| formula | system | theory | remark | result |
|---|---|---|---|---|
| amorphous hydrogenated silicon nitride (SiN:H) with 20 atomic percent hydrogen (simulation cell Si44N62H26) | reaction Si-H + HBr → Si-Br + H2 of one molecule with one Si-H bond, H bound to 1 Si is displaced from Si with 1 H and 3 N ligands, at a single representative 1.48 Å bond | r2SCAN+rVV10 | this method missed its lab check on reaction energies; the glass is a bond-switching model | free energy of reaction (each gas at 1 bar, with the by-product removed to the gas, 25 °C) -0.02 eV; free energy of reaction (each gas at 1 bar, with the by-product removed to the gas, 400 °C) 0.09 eV; free energy of reaction (each gas at 1 bar, with the by-product removed to the gas, 900 °C) 0.21 eV |
| amorphous HfO2 | reaction Hf-O + HBr → Hf-Br + H-O of one molecule with one Hf-O bond, at one 2.17 Å bond picked for a low transition state, with the attacked Hf bonded to 7 O, and the leaving O to 4 Hf at angles of 101°, 106° and 130° to the bond | r2SCAN+rVV10 | this method missed its lab check on reaction energies; a learned potential made the glass; other bonds change too; the search is unsure in glasses with a metal; the molecule splits at another bond first; the attacked bond doesn't fully break | free energy of reaction (each gas at 1 bar, 25 °C) 1.75 eV; free energy of reaction (each gas at 1 bar, 400 °C) 2.37 eV; free energy of reaction (each gas at 1 bar, 900 °C) 3.17 eV |
| porous organosilicate glass (SiCOH) with two methyl groups to three Si (modelled as Si27C18O45H54) | reaction Si-O + HCl → Si-Cl + H-O of one molecule with one Si-O bond, at one 1.62 Å bond picked as typical, with the attacked Si bonded to 3 O and 1 C, and the leaving O to 2 Si at an angle of 141° to the bond | r2SCAN+rVV10 | this method missed its lab check on reaction energies; the glass is a bond-switching model | free energy of reaction (each gas at 1 bar, 25 °C) 0.86 eV; free energy of reaction (each gas at 1 bar, 400 °C) 1.40 eV; free energy of reaction (each gas at 1 bar, 900 °C) 2.09 eV |
| MgSiO3 (amorphous) | reaction Si-O + NH3 → Si-NH2 + H-O of one molecule with one Si-O bond, at one 1.56 Å bond picked for a low transition state and for a low product, with the attacked Si bonded to 4 O, and the leaving O to 1 Si and 1 Mg at an angle of 135° to the bond | r2SCAN+rVV10 | this method missed its lab check on reaction energies; a learned potential made the glass; other bonds change too; the search is unsure in glasses with a metal; the attacked bond doesn't fully break | free energy of reaction (each gas at 1 bar, 25 °C) 0.44 eV; free energy of reaction (each gas at 1 bar, 400 °C) 1.09 eV; free energy of reaction (each gas at 1 bar, 900 °C) 1.92 eV |
| Al2SiO5 (amorphous) | reaction Al-O + HF → Al-F + H-O of one molecule with one Al-O bond, one typical site: 1.8 Å bond, attacked Al with 4 O neighbors, leaving O with 1 Si and 2 Al neighbors, angles to the bond 92° and 138° | r2SCAN+rVV10 | this method missed its lab check on reaction energies; a learned potential made the glass; the search is unsure in glasses with a metal | free energy of reaction (each gas at 1 bar, 25 °C) 0.56 eV; free energy of reaction (each gas at 1 bar, 400 °C) 1.13 eV; free energy of reaction (each gas at 1 bar, 900 °C) 1.86 eV |
| amorphous AlN | reaction Al-N + HF → Al-F + H-N of one molecule with one Al-N bond, at one 2.04 Å bond picked for a low transition state, with the attacked Al bonded to 4 N, and the leaving N to 4 Al at angles of 87°, 114° and 116° to the bond | r2SCAN+rVV10 | this method missed its lab check on reaction energies; a learned potential made the glass; the search is unsure in glasses with a metal; the molecule falls apart with no barrier | free energy of reaction (each gas at 1 bar, 25 °C) -1.28 eV; free energy of reaction (each gas at 1 bar, 400 °C) -0.68 eV; free energy of reaction (each gas at 1 bar, 900 °C) 0.09 eV |
| InGaZnO4 (amorphous) | reaction In-O + H2O → In-OH + H-O of one molecule with one In-O bond, at one 2.1 Å bond picked for a low product, with the attacked In bonded to 5 O, and the leaving O to 2 In and 2 Zn at angles of 101°, 119° and 128° to the bond | r2SCAN+rVV10 | this method missed its lab check on reaction energies; a learned potential made the glass; other bonds change too; the search is unsure in glasses with a metal; the molecule falls apart with no barrier; the attacked bond doesn't fully break | free energy of reaction (each gas at 1 bar, 25 °C) -0.20 eV; free energy of reaction (each gas at 1 bar, 400 °C) 0.47 eV; free energy of reaction (each gas at 1 bar, 900 °C) 1.32 eV |
| organosilicate glass (SiCOH) with CH2 as a quarter of its bridges (modelled as Si32C16O48H32) | reaction Si-O + H2 → Si-H + H-O of one molecule with one Si-O bond, at one 1.63 Å bond picked for a low transition state, with the attacked Si bonded to 3 O and 1 C, and the leaving O to 2 Si at an angle of 127° to the bond | r2SCAN+rVV10 | this method missed its lab check on reaction energies; the glass is a bond-switching model | free energy of reaction (each gas at 1 bar, 25 °C) 2.22 eV; free energy of reaction (each gas at 1 bar, 400 °C) 2.67 eV; free energy of reaction (each gas at 1 bar, 900 °C) 3.28 eV |
| B- and P-doped silica glass with B:P:Si = 3:2:14 (simulated as Si28B6P4O75) | reaction Si-O + HF → Si-F + H-O of one molecule with one Si-O bond, a single typical 1.61 Å bond between the attacked Si (bound to 4 O) and the leaving O (bound to 2 Si, bond angle 150°) | r2SCAN+rVV10 | this method missed its lab check on reaction energies; the glass is a bond-switching model | free energy of reaction (each gas at 1 bar, 25 °C) 0.53 eV; free energy of reaction (each gas at 1 bar, 400 °C) 1.07 eV; free energy of reaction (each gas at 1 bar, 900 °C) 1.77 eV |
| 7 at.% F-doped silica glass (SiOF) modeled as Si36F8O68 | reaction Si-F + NH3 → Si-NH2 + HF of one molecule with one Si-F bond, one representative site, reacting bond 1.58 Å, attacked Si coordinated by F (1.58 Å) and 3 O (1.60, 1.61, 1.61 Å), leaving F by 1 Si | r2SCAN+rVV10 | this method missed its lab check on reaction energies; the glass is a bond-switching model | free energy of reaction (each gas at 1 bar, with the by-product removed to the gas, 25 °C) 0.76 eV; free energy of reaction (each gas at 1 bar, with the by-product removed to the gas, 400 °C) 0.76 eV; free energy of reaction (each gas at 1 bar, with the by-product removed to the gas, 900 °C) 0.72 eV |
| SiO2 glass of ordinary density modelled by the bond-switching method | reaction Si-O + NH3 → Si-NH2 + H-O of one molecule with one Si-O bond, a single typical 1.62 Å bond between the attacked Si (bound to 4 O) and the leaving O (bound to 2 Si, bond angle 157°) | r2SCAN+rVV10 | this method missed its lab check on reaction energies; the glass is a bond-switching model | free energy of reaction (each gas at 1 bar, 25 °C) 1.79 eV; free energy of reaction (each gas at 1 bar, 400 °C) 2.38 eV; free energy of reaction (each gas at 1 bar, 900 °C) 3.11 eV |
| amorphous Si28B24N54C8H10 cell representing SiBCN with 8 at.% H | reaction B-C + NH3 → B-NH2 + H-C of one molecule with one B-C bond, one 1.72 Å bond chosen for a low-energy saddle point, first shell 1 N + 2 C around the attacked B and 4 B around the leaving C, whose remaining bonds make angles of 87°, 109° and 119° with that bond | r2SCAN+rVV10 | this method missed its lab check on reaction energies; the glass is a bond-switching model; this glass's gap and easiest reactions may be those of defects | free energy of reaction (each gas at 1 bar, 25 °C) -0.81 eV; free energy of reaction (each gas at 1 bar, 400 °C) -0.15 eV; free energy of reaction (each gas at 1 bar, 900 °C) 0.68 eV |
| Al3O3N (amorphous) | reaction Al-O + H2O → Al-OH + H-O of one molecule with one Al-O bond, one typical 1.79 Å Al–O bond, bonded neighbours: 2 O and 2 N for the target Al, 3 Al for the outgoing O, whose back-bonds lie at 89° and 131° to the bond | r2SCAN+rVV10 | this method missed its lab check on reaction energies; a learned potential made the glass; other bonds change too; the search is unsure in glasses with a metal; the attacked bond doesn't fully break | free energy of reaction (each gas at 1 bar, 25 °C) 1.43 eV; free energy of reaction (each gas at 1 bar, 400 °C) 2.08 eV; free energy of reaction (each gas at 1 bar, 900 °C) 2.92 eV |
| carbon-doped oxide (SiCOH) with one CH3 per Si (amorphous Si22C22O33H66 model) | reaction Si-O + H2O → Si-OH + H-O of one molecule with one Si-O bond, attack at Si bearing 3 O and 1 C, leaving O 2-fold coordinated by Si with a 128° bond angle, one 1.65 Å bond chosen for low TS and product energies | r2SCAN+rVV10 | this method missed its lab check on reaction energies; the glass is a bond-switching model | free energy of reaction (each gas at 1 bar, 25 °C) -0.04 eV; free energy of reaction (each gas at 1 bar, 400 °C) 0.56 eV; free energy of reaction (each gas at 1 bar, 900 °C) 1.32 eV |
| amorphous Si2N2O | reaction Si-O + H2 → Si-H + H-O of one molecule with one Si-O bond, at one 1.68 Å bond picked for a low product, with the attacked Si bonded to 3 O and 1 N, and the leaving O to 2 Si at an angle of 89° to the bond | r2SCAN+rVV10 | this method missed its lab check on reaction energies; a learned potential made the glass; other bonds change too | free energy of reaction (each gas at 1 bar, 25 °C) 0.50 eV; free energy of reaction (each gas at 1 bar, 400 °C) 0.98 eV; free energy of reaction (each gas at 1 bar, 900 °C) 1.62 eV |
| hydrogenated amorphous silicon-carbon alloy (a-SiC:H) with 42 at.% H (model composition Si40C44H60) | reaction Si-Si + H2 → Si-H + H-Si of one molecule with one Si-Si bond, cleaving one typical 2.28 Å bond, attacked Si center with 2 C and 2 Si ligands, leaving Si with 3 C and 1 Si, angles to the bond at the leaving atom 103°, 112° and 117° | r2SCAN+rVV10 | this method missed its lab check on reaction energies; the glass is a bond-switching model | free energy of reaction (each gas at 1 bar, 25 °C) 1.44 eV; free energy of reaction (each gas at 1 bar, 400 °C) 1.94 eV; free energy of reaction (each gas at 1 bar, 900 °C) 2.63 eV |